DFT results

the aqueous cleavage of the Si-C bond of Si(CH3)(OH)2-CH3 (a cluster model of a low-k organosilicate) by water, 3 further explicit waters, in pure water, dissociative path
functional: LC-ωPBE-D3(BJ)/SMD//B3LYP-D4
remark: this method missed its lab check; the change with temperature is unreliable
log10(k_Eyring/s⁻¹) per bond at 80 °C in pure water: -18.6
log10(k_Eyring/s⁻¹) per bond at 160 °C in pure water: -14.4

fluorinated monoclinic HfO2(-111), with 18.3 F per nm², ligand transfer F* + AlCl(CH3)2 → Cl* + AlF(CH3)2, which hands Cl to a top Hf atom (originally bonded to 5 F and 3 O; already with 1 Cl in place of as many F), 1.31 nm² cell
functional: rev-vdW-DF2//r²SCAN+rVV10
remark: not checked against measurements; the starting surface has a lower form; the surface is metastable, as it has a lower form
lowest bound-state energy found, referenced to the separated reactants: -1.57 eV

clean (111) surface of copper, C atom (bonded to H, 2 C and Ir; one of 5 alike) of intact adsorbed (1,3-cyclohexadiene)(methylcyclopentadienyl)iridium, coverage 0.67 per nm²
functional: RPBE ΔSCF on r²SCAN+rVV10 geometries
remark: its lab check passed, but had no case like this; partly dissociated, with a bond stretched by over 18%
binding energy of the C 1s photoemission line (zero at the Fermi level, calibrated using one measured line): 284.16 eV

the aqueous cleavage of the Ge-Si bond of GeH(SiH3)(OH)-SiH3 (a cluster model of SiGe) by acid hydrolysis with H3O⁺, 3 further explicit waters, etchant at 1 mol/L, direct path with no adduct
functional: B3LYP-D4/C-PCM
remark: this method missed its lab check; a structure keeps a stray imaginary mode; probably too high, as the hydronium must stay beside the bond; ωB97M-V's barriers for Ge and SiGe are far above those from measured etch rates
free energy difference at 25 °C between the two points that fix the ωB97M-V barrier (upper minus lower): 187.3 kJ/mol

non-polar Pbcn phase of HfO₂ with 6.25% of the cations replaced by Sc and 1.56% of the O sites vacant for charge compensation, clamped to the polar phase's (001) plane at -2% biaxial strain, in its own lowest orientation, one quasi-random Hf30Sc2O63 cell
functional: r²SCAN
remark: not checked against measurements
shortest cell edge in the pseudocubic setting: 4.929 angstrom
intermediate axis length of the pseudocubic unit cell: 5.135 angstrom
maximum pseudocubic lattice parameter: 5.739 angstrom

atomic N on Br/Si(100)-(2×1) with a single Br bonded to every dimer atom, coverage 0.85 per nm²
functional: r²SCAN+rVV10
remark: distant slab atoms move, so it may depend on the cell's size; a bond of the surface opens
E_def(surface): 2.56 eV
interaction energy between the deformed adsorbate and the deformed surface: -7.16 eV
nonlocal dispersion contribution to the adsorption energy: -0.11 eV
adsorption-induced change in zero-point energy: 0.11 eV
highest normal-mode wavenumber of the adsorbate in the harmonic approximation: 825 cm⁻¹

AlN, nitrogen-yttrium pair (Nᵢ–Y_Al), charge 0, spin 1/2, about Cs symmetry, nucleus: Y with 6 N at 2.16 to 2.86 Å, part of the defect, 2.28 Å from the atom with the most spin
functional: HSE
remark: the isotropic part lacks core polarization
A_iso(⁸⁹Y): 8.97 MHz
A_dip(⁸⁹Y) (A∥ = A_iso + 2A_dip): -6.55 MHz

a-InGaZnO₄ (cooling rate 3 K/ps), O atom (bonded to 1 In and 3 Zn; 3.73 Å from the defect) at interstitial H (charge +1; as a hydroxyl; nearest metals Ga at 2.2 Å, Zn at 2.4 Å, Zn at 2.4 Å, Zn at 2.5 Å and In at 2.7 Å)
functional: LAK on r²SCAN geometries
remark: such values missed their lab check; a learned potential made the glass
nuclear quadrupole coupling constant C_Q of ¹⁷O: 2.34 MHz

the aqueous cleavage of the Ga-As bond of Ga(OH)2(H2O)-AsH2 (a cluster model of GaAs) by H3PO4, 4 further explicit waters, etchant at 1 mol/L, a path on which the metal first binds the new group
functional: ωB97M-V/SMD//B3LYP-D4
remark: this method missed its lab check; includes the metal's uptake of water; the metal may hold too few waters
electronic energy ΔE of the product complex referenced to the free reactants: -93.6 kJ/mol

hafnon (HfSiO₄), titanium-nitrogen pair (Ti_Hf–N_O), charge 0, spin 1/2, about Cs symmetry
functional: HSE
total hafnium spin population: -0.01 electrons
total nitrogen spin population: 0.88 electrons
total oxygen spin population: 0.14 electrons
total silicon spin population: 0.01 electrons
total titanium spin population: -0.02 electrons

W₂C (P3̄1m), vacancy-mediated migration of cadmium, on W's site, paired with a vacancy of W
functional: optB86b-vdW on r²SCAN geometries
remark: not checked against measurements; activation energies built on it missed their lab check
barrier to migration parallel to the (001) plane: 3.37 eV
upper-bound activation energy for migration in three dimensions: 3.56 eV
highest transition-state energy among the impurity hops, referenced to the ground-state impurity–vacancy complex: 3.37 eV

V atom dissolved interstitially in amorphous Ru₄₆W₂₈N₂₆, relaxed from the largest voids, mean over sites
functional: PBEsol on r²SCAN geometries
remark: the same calculation in r2SCAN missed its lab check; a learned potential made the glass; some hops end in hardly any well; the glass settled further at some sites; single hops understate the barrier to diffusion
activation energy of the lowest-barrier elementary jump: 1.07 eV
E_sol at the saddle point of the easiest hop, referenced to bulk V: 0.02 eV